Computed values

crystal, symmetry, case, functional, remark, result
Ba2IrZn6, P-3m1, -, HSE06, -, ΔE_f -0.17 eV atom⁻¹
BaCu2Si, P63/mmc, "(10-10) surface, 10.7 Å film", r2SCAN, -, mean NN distance 2.549 angstrom; film thickness measured between the outermost atomic centers 9.740 angstrom; shortest interatomic distance d_min 2.333 angstrom
Ni3AuSn6, C2/m, -, vdW-DF2, -, average DOS within approximately ±0.4 eV of the Fermi level 0.395 states/eV per atom
YPt3As, I4mm, -, MACE-MPA-0 (machine-learned potential), -, softest optical mode frequency at q = 0 (negative if unstable) 68.36 1/cm
Ba3Ti4O9, R-3m, -, optB88-vdW, -, average DOS within approximately ±0.4 eV of the Fermi level 0.469 states/eV per atom; spin polarisation near the Fermi level 17.74 %; largest local spin magnetic moment μ_spin 0.589 μB
Zn2SnSiAs4, I-42m, "(100) surface, 14.2 Å film", PBEsol, -, γ_surf 0.82 J m-2
Y5PdAl4, P4/mmm, -, PET-MAD-S 1.6 (machine-learned potential), -, volume 23.0 Å3/atom
MnFeGe, Pmmn, "(010) slab, 9.4 Å thick layer", r2SCAN, -, calculated E_gap 0.00 eV
Y2NiZn, Fm-3m, "Cu replacing Ni, 12.5% Cu doping", r2SCAN, -, average DOS within approximately ±0.4 eV of the Fermi level 0.647 states/eV per atom
MnP-type MoAs, Pnma, -, WC, -, ΔE_f -0.28 eV atom⁻¹
Sr4NiS6, R-3c, -, PET-OMat-S (machine-learned potential), -, Hill shear modulus 23.19 GPa; Hill-averaged Young's modulus 59.19 GPa; stiffness matrix element C11 74.40 GPa; stiffness matrix element C12 31.12 GPa; stiffness matrix element C13 24.09 GPa; stiffness matrix element C33 89.84 GPa
Ru2TaNbC3, P-1, -, LDA, doubtful: it includes the strain energy of another functional's geometry, ΔE_mix vs. C2/m Ru2Ta2C3 and C2/m Ru2Nb2C3 -0.149 meV/atom
La3Pd6Zn2Al, P-3m1, -, r2SCAN, -, cell parameter a 5.726 angstrom; length of lattice vector c 8.750 angstrom; mass per unit volume 8.108 g/cm³; mean NN distance 2.680 angstrom; shortest interatomic distance d_min 2.550 angstrom
Ba2TiRuO6, I4/mmm, "neutral O interstitial, 30-atom cell", rev-vdW-DF2, -, average DOS within approximately ±0.4 eV of the Fermi level 0.296 states/eV per atom; spin polarisation near the Fermi level -42.60 %; total magnetic moment per cell 6.108 μB; largest local spin magnetic moment μ_spin 1.457 μB
K2TeBr4I2, C2/m, -, HSE06, -, calculated E_gap 2.58 eV
CaFeCoC2, I-4m2, "(100) slab, 5.1 Å thick layer", r2SCAN, -, γ_surf 2.18 J m-2
TaNbO5, Pmc21, -, BLYP, -, orientationally averaged effective hole mass (harmonic average) 5.046 m_e; ΔE_mix vs. Pbam Ta2O5 and Pbam Nb2O5 1.619 meV/atom
La2CrAl3, P63/mmc, "Mn replacing Cr, substituted fraction x = 1/6", r²SCAN+rVV10, -, average DOS within approximately ±0.4 eV of the Fermi level 0.590 states/eV per atom; spin polarisation near the Fermi level 7.60 %; total magnetic moment per cell 20.05 μB; largest local spin magnetic moment μ_spin 4.019 μB
Pb3Se2Te, P-3m1, "(10-10) slab, 11.4 Å thick layer", HSE06, -, calculated E_gap 1.32 eV
Mo2S3Te, C2/m, "sheet, 3-layer", rVV10, doubtful, electron affinity χ 3.98 eV
Sr5Sn3, Fmmm, "Si replacing Sn (8-fold site), substituted fraction x = 1/12", PBEsol, -, ΔE_sub 1.18 eV
Li2Ta3N5, C2/m, "(100) surface, 9.7 Å film", HSE06, doubtful: it includes the strain energy of another functional's geometry, γ_surf 1.67 J m-2
Ca3In4Ge2, P31m, "Pb replacing In (12-fold site), substituted fraction x = 1/12", HSE06, -, average DOS within approximately ±0.4 eV of the Fermi level 0.310 states/eV per atom
BaIrPdO6, P312, "(11-20) slab, 7.8 Å thick layer", PBEsol, -, ionization energy 5.76 eV
RbSnCl2I, P-1, "neutral He interstitial, 30-atom cell, from the pure elements", r2SCAN, -, formation enthalpy 0.18 eV
Sr2Pt4Si3, I-4m2, -, OFR2, -, average DOS within approximately ±0.2 eV of the Fermi level 0.598 states/eV per atom
Cr3NbTi2N6, P3m1, "neutral N vacancy (site 3 of 6), 48-atom cell, chemical potentials of the pure elements", PET-OMat-S (machine-learned potential), -, formation enthalpy 1.69 eV
ThCrS3, Pnma, "(100) slab, 7.1 Å thick layer", PBEsol, not the ground state, magnetic moment per atom 0.80 μ_B/atom
Hf6CuGa2, P-62m, "Ge replacing Ga, substituted fraction x = 1/6", PBEsol, -, average DOS within approximately ±0.4 eV of the Fermi level 0.932 states/eV per atom
YPd2Al3, P6/mmm, "neutral Pd on the Al site, 54-atom simulation cell", HSE06, -, average DOS within approximately ±0.4 eV of the Fermi level 0.371 states/eV per atom
Mg3Zn4S5Se2, R3m, "Sb replacing Se (next to 4 Mg), substituted fraction x = 1/6", PBEsol, "doubtful: the moment doesn't fit the electron count, so bands are partly filled on this k-mesh", total magnetic moment per cell 0.750 μB; largest local spin magnetic moment μ_spin 0.244 μB
Pb6Se5Te, P-3m1, -, PBEsol, -, volume 29.2 Å3/atom